First-principles data

Formula & Space group & Case & Method & Remark & Result & experiment \\
\hline
ScSn2NbO6 & Amm2 & - & RPBE & - & hole effective mass (harmonic mean over directions) 0.615 m0 & - \\
ordered Ba0.5Sr0.5ZrO3 & Cmmm & - & DFT-PBE & - & cell volume per atom 14.8 A^3/atom & - \\
CsKO & F-43m & under biaxial strain of -0.8% in the (111) plane & PBE+D3(BJ) & - & total energy per atom referenced to zero strain -0.187 meV atom⁻¹; average in-plane normal stress (+ tensile, − compressive) 0.078 GPa & - \\
Mn2S3 & R-3c & - & DFT-HSE06 & - & theoretical band gap 0.00 eV & - \\
hexagonal Pd2Ge & - & under biaxial strain of +1.5% in the (0001) plane & r2SCAN+rVV10 & - & electronic density of states near the Fermi level (within about 0.2 eV) 0.210 states/eV per atom & - \\
ordered Zr0.5Ti0.5Nb2N3 & C2 & P = 3 GPa & DFT-r2SCAN & - & electronic density of states near the Fermi level (within about 0.4 eV) 0.355 states/eV per atom & - \\
Rb2Ni3S4 & Fmmm & -2.25% uniaxial strain along [010] & DFT-PBEsol & - & theoretical band gap 0.66 eV & - \\
AgCoAsCl & R3m & - & DFT-r2SCAN & - & hole effective mass (harmonic mean over directions) 3.275 m0 & - \\
Ba2ScNbO6 & P4/mmm & under biaxial strain of -3% in the (001) plane & DFT-PBEsol & - & strain perpendicular to the (001) plane 2.063 % & - \\
Mn2Sb2O5 & P-3m1 & P = 4.5 GPa & PBE+D2 & - & highest spin moment of any atom 4.085 μ_B & - \\
Ru2Co3Al5 & P-6m2 & - & DFT-PBE & - & net magnetic moment μ 0.19 μB/atom & - \\
ordered MoS0.75Se0.75Te0.5 & Pm & under biaxial strain of -3% in the (001) plane & HSE06@PBE & - & theoretical band gap 1.08 eV & - \\
C15 YIr2 & Fd-3m & under biaxial strain of +1% in the (001) plane & PET-MAD-S 1.6 (machine-learned potential) & - & total energy per atom referenced to zero strain 2.397 meV atom⁻¹; average in-plane normal stress (+ tensile, − compressive) 2.126 GPa & - \\
SiGe5C2 & P3m1 & - & DFT-r2SCAN & - & electronic density of states near the Fermi level (within about 0.2 eV) 0.260 states/eV per atom & - \\
ZrO2 & P42/nmc & +1.5% uniaxial strain along [001] & DFT-PBEsol & - & softest optical mode frequency at q = 0 (negative if unstable) 104.3 cm⁻¹ & - \\
Al3PAs2 & I-4m2 & - & GW (G₀W₀@PBE) & - & theoretical band gap 2.13 eV & - \\
TlNb4O5F & P4/mmm & - & WC & - & electronic density of states near the Fermi level (within about 0.4 eV) 0.245 states/eV per atom & - \\
AuSbTe2 & R3m & under biaxial strain of -4.5% in the (11-20) plane, other dimensions fixed & PET-OMAD-S (machine-learned potential) & - & total energy per atom referenced to zero strain 56.45 meV atom⁻¹; average in-plane normal stress (+ tensile, − compressive) -8.708 GPa & - \\
ordered WS1.5Se0.5 & P-3m1 & ordered P-3m1 structure with 20% unlike-atom pairs & SevenNet-l3i5 (machine-learned potential) & doubtful: it includes the strain energy of another functional's geometry & ΔE_f -0.75 eV atom⁻¹ & - \\
BaCdBiF & P4/nmm & +2% [001] uniaxial strain & DFT-PBE & - & mean transverse normal strain -0.515 % & - \\
CoTi2P2Cl2 & Cm & - & DFT-PBEsol & - & ΔE_f -0.91 eV atom⁻¹ & - \\
Cu2O & Pn-3m & - & revPBE+D3(BJ) & - & softest optical mode frequency at q = 0 (negative if unstable) 63.24 cm⁻¹ & - \\
TiN & - & in the unit cell of VN & MACE-MPA-0 (machine-learned potential) & - & longitudinal sound speed in the polycrystalline material 11.84 km/s; transverse elastic wave velocity in the polycrystal 6.530 km/s; Debye temperature from elastic wave velocities 1065 K & unstrained TiN (Fm-3m): longitudinal speed of sound = 9.4 km/s (Brillouin scattering), transverse speed of sound = 5.72 km/s (Brillouin scattering); unstrained TiN (rock-salt (B1), Fm-3m): Debye temperature = 636 K \\
SnCdO2 & P4mm & on the lattice of SnZnO2 & DFT-r2SCAN & - & electronic density of states near the Fermi level (within about 0.4 eV) 0.294 states/eV per atom & - \\
GeSc2Se2Te2 & I-4m2 & +1.6% biaxial strain in the (001) plane & PET-OMat-S (machine-learned potential) & - & cell volume per atom 27.7 A^3/atom & - \\
Li3SrAlTe4 & P-43m & - & PET-OMat-S (machine-learned potential) & - & cell volume per atom 31.9 A^3/atom & - \\
ordered Cs0.5Rb0.5AlCl3 & F-43m & - & LAK & doubtful: it includes the strain energy of another functional's geometry & ΔE_f -1.76 eV atom⁻¹ & - \\
TiO2 & P4_2/nmc & P = 8 GPa & PBE+SOC & - & theoretical band gap 2.40 eV & TiO2 (phase not stated) at ambient pressure: band gap = 3.2 eV \\
ordered Si1.5Ge0.5C & Cc & under biaxial strain of -2.4% in the (001) plane & DFT-r2SCAN & - & maximum first-shell Si–neighbour separation r_max 1.975 Å; strain perpendicular to the (001) plane 0.599 % & - \\
LuBiAl2O6 & Fm-3m & - & PBE+D3(BJ) & - & cell volume per atom 10.2 A^3/atom & - \\
MgCdZn2O4 & Pm & +0.8% biaxial strain in the (001) plane & DFT (LDA) & - & electron effective mass m* 0.14 m0 & - \\
KTi2TaO6 & P4mm & - & DFT-PBE & not the ground state & ΔE_f -2.58 eV atom⁻¹ & - \\